Q: What does r2SCAN meta-GGA give for ScInAl2 in P4/mmm?
A: The average interband contribution to Im(ε) in the 800–2500 nm range is 15.

Task: estimate the HSE06 hybrid DFT result for Nb2FeSi2 in C2/m.
Answer: calculated band gap 0.0 eV

Task: estimate the r2SCAN+U result for Tl2CoMnCl6 in P-1.
Answer: ΔHf -1.3 eV/atom

Q: What does r2SCAN meta-GGA give for Pt3AuSn6 in R-3m?
A: The CIELAB lightness is 82, the a* value is 0.00, the colour coordinate b* is -3 and the chroma (C*ab) is 3.

Task: estimate the r2SCAN meta-GGA result for Ca4PdAu2 in R-3m.
Answer: reflectance at a wavelength of 450 nm 48 %, reflectance at a wavelength of 550 nm 57 %, reflectance at a wavelength of 633 nm 56 % and reflectance at a wavelength of 650 nm 59 %

Task: estimate the r2SCAN meta-GGA result for MgAu12In3 in P4/mmm.
Answer: V/N 18 Å³/atom

Q: What does r2SCAN+rVV10 give for BaUI6 in Cc?
A: The electron effective mass m* is 9.30 mₑ.

Q: What does r2SCAN meta-GGA give for Ta3Ni4 in I4/mmm?
A: The reflectance at a wavelength of 450 nm is 55 %, the reflectance at a wavelength of 550 nm is 57 %, the reflectance at a wavelength of 633 nm is 53 % and the reflectance at a wavelength of 650 nm is 53 %.